Simulation summary

[DFT (r2SCAN)] zinc gallium oxide ZnGa₂O₄ [R-3, No. 148]: bulk modulus = 134 GPa; vs expt.: ZnGa2O4 (spinel, Fd-3m): bulk modulus = 233 GPa
[r2SCAN+rVV10] scandium gallium sulfide Sc₄GaS₂ [Cmcm, No. 63]: bulk modulus = 93 GPa